Calculated properties

* C16H14N4O6 in P2_1/c, Cl_O, site 4e at 0.01 0.25 0.17: r2SCAN+rVV10 with HSE06 band edges (remark: further charges may be stable) number of unpaired electrons per defect of charge +1 0.00, number of unpaired electrons per defect of charge 0 1